First-principles data

Task: estimate the r²SCAN+rVV10 result for a surface Ti atom (bonded to 8 Si, and to Cl of the adsorbate; 0.1 Å above the adsorbate-free surface's top heavy atom) beside intact adsorbed MoO2Cl2 on pristine (001) facet of C54-type TiSi₂ (coverage 0.64 per nm²) (remark: the thin slab distorts; the surface is metastable, as it has a lower form; partly dissociated, with a bond stretched by over 18%; at best metastable, as a reacted form is lower).
Answer: shortest bond length Ti-Si 2.61 Å, longest bond length Ti-Si 2.86 Å and bond length Ti-Cl (to the adsorbate) 2.68 Å

Q: What does scalar-relativistic CCSD(T) give for an isolated pair of neutral K and Bi atoms (lowest electronic state found, classical scattering by the repulsive part of the potential, by centre-of-mass energy) (remark: not checked against measurements)?
A: The momentum-transfer cross section (at 100 eV) is 5.18 Å², the momentum-transfer cross section (at 300 eV) is 3.10 Å², the momentum-transfer cross section (at 1000 eV) is 1.62 Å² and the momentum-transfer cross section (at 3000 eV) is 0.832 Å².

Task: estimate the rev-vdW-DF2 result for Al(iPr-amd)Cl2 adsorbed on Al/Ni-terminated NiAl(110) (iPr-amd: N,N'-diisopropylacetamidinate) (remark: this method missed its lab check on binding energies).
Answer: harmonic free energy of adsorption at 10 Pa (200 °C) 0.43 eV, harmonic free energy of adsorption at 10 Pa (300 °C) 0.75 eV and harmonic free energy of adsorption at 10 Pa (400 °C) 1.08 eV

Q: What does HSE06-D3(BJ)//r²SCAN+rVV10 give for the etch step (*O)SiF3 + H2S(g) → *OH + SiF3(SH)(g) (H2S breaking the last Si-O back bond; once the site has reacted with 1 HF) on α-quartz SiO2(0001) with 9.7 geminal silanols per nm² (1.44 nm² cell) (remark: not checked against measurements)?
A: The adsorption energy before reaction (negative if bound) is -0.45 eV, the reaction energy (from the separated reactants to the separated products) is 0.58 eV, the reaction energy (from the separated reactants to the adsorbed products, before desorption) is 0.20 eV and the desorption energy of the gaseous product is 0.38 eV.

Task: estimate the optB88-vdW//r²SCAN+rVV10 result for the reaction [C5H9O2]* + Hf(NMe2)4 → NMe2* + [C5H9O2]Hf(NMe2)3* (Hf(NMe2)4 = tetrakis(dimethylamido)hafnium) at a full inhibitor layer of pivalic acid (bound by tBuCOOH → C5H9O2* + ½ H2; 3.8 per nm²) on clean (0001) surface of ruthenium (1.57 nm² cell) (remark: not checked against measurements).
Answer: transition-state energy (relative to the separated reactants) 1.69 eV and activation barrier (from the adsorbed state) 2.57 eV

Q: What does optB88-vdW//rev-vdW-DF2 give for the reaction MoCp(CO)2(NO)(g) + 11 N2O(g) → Mo(s) + 7 CO2(g) + 5/2 H2(g) + 23/2 N2(g) (remark: this method missed its lab check, putting depositions too far uphill)?
A: The electronic reaction energy is -27.76 eV, the reaction free energy with each gas at 1 bar (200 °C) is -34.57 eV, the reaction free energy with each gas at 1 bar (300 °C) is -35.80 eV and the reaction free energy with each gas at 1 bar (400 °C) is -37.05 eV.

Q: What does scalar-relativistic LDA give for an isolated neutral Al–Cd atom pair (lowest electronic state found, spin-unrestricted) (remark: unlike r2SCAN's)?
A: The net number of unpaired spins (1.4 Å apart) is 1 and the net number of unpaired spins (1.5 Å apart) is 1.

Q: What does r²SCAN give for orthorhombic dinickel silicide in No. 62?
A: The bulk density of states at the Fermi level is 0.499 states/(eV atom).